DFT results

MEAM (force field) gives intermetallic FeCoNi (C2/m) a lowest optical phonon at the zone centre (negative if imaginary) of 109.2 cm⁻¹.